Task: estimate the r²SCAN+rVV10 result for tetragonal (P42/nmc) HfO2 with Er on 6.25% of the cation sites and compensating vacancies on 1.56% of the O sites (clamped to the polar phase's (111) plane at 0% biaxial strain, in its own lowest orientation, one quasi-random Hf30Er2O63 cell) (remark: the tetragonal cell is distorted, and is tetragonal only on average).
Answer: effective coordination number around Er 7.5, mean bond length at Er sites 2.304 Å, effective coordination number around Hf 6.7, mean bond length at Hf sites 2.136 Å, effective coordination number around O 3.4 and mean bond length at O sites 2.145 Å